| Formula | Case | Method | Remark | C_Q (e²qQ/h) of ¹⁷O [MHz] | Electric field gradient asymmetry parameter |
|---|---|---|---|---|---|
| a-InGaZnO4 obtained at a quenching rate of 270 K ps⁻¹ | O atom (bonded to 1 Ga and 2 Zn; 3.72 Å from the defect) at an O vacancy holding two H (charge +2; as one H on metal and a hydroxyl; the missing O was bonded to 2 In and 1 Ga; nearest metals Ga at 1.8 Å, In at 2.4 Å, Zn at 2.9 Å, In at 3.0 Å and In at 3.7 Å) | r2SCAN | such values missed their lab check; a learned potential made the glass | 3.92 | 0.76 |